Calculated properties

HSE06 on r2SCAN geometries gives an O atom (bonded to 2 In and 1 Ga; 3.77 Å from the defect) at an O vacancy with one H 2.6 Å away (charge -1; as H on metal; the missing O was bonded to 2 In and 2 Zn; the metals nearest to the vacant site are In at 1.6 Å, In at 1.9 Å, Zn at 2.6 Å, Zn at 2.7 Å and Zn at 2.9 Å) in amorphous In-Ga-Zn-O (In:Ga:Zn = 5:1:6) (remark: such values missed their lab check; a learned potential made the glass; it may ionize in a larger cell; metals trap two of the electrons, and in HSE06 such forms are almost never as stable as charge +1) a C_Q(¹⁷O) of -5.76 MHz.